Computed values

PET-OMat-S (machine-learned potential) predicts that Hf3NbN4 (R-3m) has an incompressibility of 260 GPa.
rSCAN gives Sn2Ge9Si5 (Cm) a N(E) within ~0.4 eV of E_F of 0.070 states/eV per atom.
OFR2 gives Ga substituting for Zn in Zn3Si3WO12 (R3) (1 in 6) (remark: doubtful: it includes the strain energy of another functional's geometry) a substitutional energy of 1.0 eV.
r2SCAN predicts that CrRh2 (P63/mmc) has a volume per atom of 13 A^3/atom.
r2SCAN gives the (0 1 0) monoclinic CsRbIn2O2 surface (Cm) (7.1 Å film) (remark: doubtful: the cells may differ in a second way, such as a distortion that only some of them made, so their differences needn't come from the stated change) an E_vac − E_VBM of 3.4 eV.
HSEsol gives Pb at the Sb position in tetragonal Mo5Sb4 (I4/m) (1 in 12) a N(E) within ~0.4 eV of E_F of 0.429 states/eV per atom.
HSEsol gives the (1 1 0) monoclinic Ca2Ni3O8 surface (C2/m) (15.0 Å film) a calculated lowest direct bandgap of 2.035 eV.
r2SCAN+D3(BJ)-ATM gives monoclinic Ti2VSe6 (C2/m) a volume per atom of 22 A^3/atom.
PBEsol gives hexagonal Pd6Ge2Sb (P-62m) a N(E) within ~0.2 eV of E_F of 0.166 states/eV per atom, a Voigt–Reuss–Hill shear modulus of 46.48 GPa, an E_VRH of 127.5 GPa, a C11 of 247.4 GPa, a C12 of 154.1 GPa and a C13 of 146.5 GPa.
r2SCAN+rVV10 gives rhombohedral NiGaSn2O6 (R3) a magnetic moment of 0.2 μB/atom.
r2SCAN+rVV10 gives a sheet of Bi2PoSe2 (R3m) (1 layer) a conduction-band effective mass of 0.09 m_e.
HISS gives the (10-11) rhombohedral Sc4HfAl2 surface (R-3m) (8.2 Å film) (remark: doubtful: it includes the strain energy of another functional's geometry) a surface energy γ of 1.6 J m⁻².
mBEEF predicts that the (1 0 0) tetragonal Ti2RuB2 surface (P4/mbm) (8.7 Å film) has a N(E) within ~0.2 eV of E_F of 0.681 states/eV per atom.
HSE03 predicts that hexagonal ScAgZn4 (P63mc) has a volume per atom of 16 A^3/atom.
LDA gives Sc3ZnO (P63/m) a N(E) within ~0.4 eV of E_F of 0.857 states/eV per atom.
HSE06 gives Li2TaO3 (C2/m) a calculated VBM–CBM gap of 1.5 eV.